compound & space group & method & result \\
\hline
MgZrPtGa & F-43m & r²SCAN & ε_2^inter(0.5 eV) 6.7; ε_2^inter(0.75 eV) 12; ε_2^inter(1 eV) 34; ε_2^inter(1.25 eV) 35; ε_2^inter(1.5 eV) 21; ε_2^inter(2 eV) 14 \\
orthorhombic ScC & Pnma & r²SCAN & occupation n_3d per Sc atom 1.8; mean energy of the filled scandium 3d states measured from the Fermi level -2.69 eV; occupation n_2p per C atom 3.4; mean energy of the filled carbon 2p states measured from the Fermi level -3.42 eV \\
rhombohedral ScHf2Ir4Zn & R-3m & r²SCAN & reflectance at 450 nm 40 %; reflectance at 550 nm 40 %; reflectance at 633 nm 46 %; reflectance at 650 nm 47 % \\
cubic MnCoRhZn & F-43m & r²SCAN & occupation n_3d per Mn atom 5.6; mean energy of the filled manganese 3d states measured from the Fermi level -2.60 eV; occupation n_3d per Co atom 7.9; mean energy of the filled cobalt 3d states measured from the Fermi level -1.85 eV; occupation n_4d per Rh atom 8.6; mean energy of the filled rhodium 4d states measured from the Fermi level -2.59 eV \\
BaRh4Sn6 & I-42m & r²SCAN & calculated bandgap 0.00 eV \\
cubic PdH & Fm-3m & r²SCAN & Pd 4d partial density of states at the Fermi level per eV per Pd atom 0.30; H 1s partial density of states at the Fermi level per eV per H atom 0.088 \\
NiPt & I41/amd & r²SCAN & bulk modulus B 233 GPa \\
monoclinic Ag3CuCl8 & C2/m & r²SCAN+U+rVV10 & calculated bandgap 0.50 eV \\
YFe2GeSi & I4mm & r²SCAN & average Bader charge of Y 1.68 e; average Bader charge of Fe 0.10 e; average Bader charge of Ge -1.09 e; average Bader charge of Si -0.79 e \\
Mg5Ga2Sn & I4/mcm & r²SCAN & L* 86; redness (a*) 0.00; CIELAB b* (+ yellow, − blue) -2; chroma C* 2 \\
KCmO2 & R-3m & r²SCAN & shortest Cm–O bond length 2.39 Å; distance between the nearest potassium and oxygen atoms 2.82 Å \\
orthorhombic HfCrB2 & Amm2 & r²SCAN & occupation n_5d per Hf atom 3.0; mean energy of the filled hafnium 5d states measured from the Fermi level -3.29 eV; occupation n_3d per Cr atom 5.1; mean energy of the filled chromium 3d states measured from the Fermi level -2.18 eV; occupation n_2p per B atom 2.5; mean energy of the filled boron 2p states measured from the Fermi level -4.60 eV \\